Computed values

SrPd2Bi2 in P4/nmm, (100) surface plane, terminated by SrPd2Bi2 over SrPd2Bi2
functional: r²SCAN+rVV10
mean in-plane tensile surface stress: 1.6 N/m

h-BN, Mn dopant on a B site
functional: r²SCAN+rVV10 with HSE06 band edges
spectral width of the emission at room temperature (e⁻ capture, initial q = +1): 0.60 eV